Calculated properties

acac-release step BH2OC(CH3)(CHC(CH3)(O))* ⟶ acac* + BH2* at the Mo(111) surface, acac: acetylacetonate | optB88-vdW//rev-vdW-DF2 (remark: the same calculation in rev-vdW-DF2 missed its lab check) | transition-state energy relative to the adsorbed reactant 0.24 eV | TS energy vs. gas-phase reactant -2.61 eV
the reaction Co(CH2CHCH2)(CO)2* → Co(CH2CHCH2)(CO)* + CO* on Al/Co-terminated CoAl(110) | rev-vdW-DF2 (remark: this method missed its lab check; an earlier saddle may be higher) | transition-state energy relative to the adsorbed reactant 0.32 eV
surface dissociation step CH2N* + * → CH2* + N* on Al/Rh-terminated RhAl(110) | optB88-vdW//rev-vdW-DF2 (remark: the same calculation in rev-vdW-DF2 missed its lab check) | transition-state energy relative to the adsorbed reactant 2.13 eV
Rh(CH2CHCH2)2(CH2CHCH)(ads) → Rh(CH2CHCH2)2(ads) + CH2CHCH(ads) on Rh(111) | rev-vdW-DF2 (remark: this method missed its lab check; the saddle has no imaginary mode on a rigid slab) | transition-state energy relative to the adsorbed reactant 0.16 eV
H-transfer step from adsorbed CHCHC(CHC)CHCH to the Co(0001) surface, CHCHC(CHC)CHCH* → CHCHC(CHC)CHC* + H* | optB88-vdW//rev-vdW-DF2 (remark: the same calculation in rev-vdW-DF2 missed its lab check) | transition-state energy relative to the adsorbed reactant 0.52 eV
reaction Al(CH3CH(CH2)CH3)3I* → Al(CH3CH(CH2)CH3)2I* + CH3CH(CH2)CH3* on Al-terminated γ-TiAl(110) | rev-vdW-DF2 (remark: this method missed its lab check) | transition-state energy relative to the adsorbed reactant 0.46 eV
reaction Ru(dmbd)(CO)3* → Ru(dmbd)(CO)2* + CO* on Ru(0001) precovered with 0.6 dmbd per nm², 1.59 nm² cell, dmbd: 2,3-dimethylbutadiene | rev-vdW-DF2 (remark: this method missed its lab check on clean surfaces' barriers; a ligand is bound by another atom than usual) | transition-state energy relative to the adsorbed reactant 0.18 eV
reaction Al(CH3CH(CH2)CH3)I* → AlI* + CH3CH(CH2)CH3* on Al-terminated θ-CuAl2(001) | r²SCAN+rVV10//rev-vdW-DF2 (remark: the same calculation in rev-vdW-DF2 missed its lab check) | transition-state energy relative to the adsorbed reactant 0.68 eV